[SevenNet-0 (machine-learned potential)] tetragonal TaCo4Ti5 (space group P4/mmm) (remark: doubtful: it relaxed to a cell whose proportions differ from the given one's by over 8%): formation energy = -0.37 eV/atom
[rVV10] tetragonal Pt5GaAs (space group P4/mmm): volume = 16.8 Å³/atom
[vdW-DF2] monoclinic TlH2N (space group P21/m), +1.5% (001) biaxial strain (remark: doubtful: a label or description may not fit the structure that was computed): mean electron effective mass = 0.36 m_e
[DFT (PBEsol)] Y2NiZn (space group P4/mmm): calculated band gap = 0.00 eV
[optB88-vdW] hexagonal Pt5Ag (space group P-62m) (remark: without LO-TO splitting): highest zone-center phonon frequency = 175 cm-1
[vdW-DF-cx] tetragonal Zr2Co3NiSi4 (space group P-4m2): density of states within about 0.2 eV of the Fermi level = 0.716 states/eV per atom, spin polarisation near the Fermi level = 2.86 %, largest spin moment on one atom = 0.109 μB
[B3LYP] trigonal CaSn2S3 (space group P-3m1): calculated band gap = 1.58 eV
[PBEsol+D3] orthorhombic AlBiTe (space group Pnma): onset of strong absorption (10 per μm) = 1.636 eV, reflectance at 589 nm = 44.86 %, refractive index at 589 nm = 4.676, extinction coefficient at 589 nm = 1.305, refractive index at 193 nm = 1.022, extinction coefficient at 193 nm = 2.051